Computed values

## SrIrCoO$_6$ [#149]
SG4 results
mean density of states in a window of roughly ±0.2 eV centred on E$_F$: 0.817 states/eV per atom
G$_{VRH}$: 40.87 GPa
Hill-averaged Young's modulus: 108.2 GPa
second-order elastic constant C$_{11}$: 224.5 GPa
second-order elastic constant C$_{12}$: 124.6 GPa
second-order elastic constant C$_{13}$: 56.79 GPa

## Ag$_3$Cu$_2$(110) surface [#99], 8.1 Å thick layer
r²SCAN+D3(BJ)+SOC results
remark: doubtful
mean density of states in a window of roughly ±0.2 eV centred on E$_F$: 0.322 states/eV per atom